Simulation summary

Sc2SiGeO7 (Cm) by DFT-PBE → energy of mixing from Sc2Si2O7 and Sc2Ge2O7 in the C2/m structure 5.035 meV/atom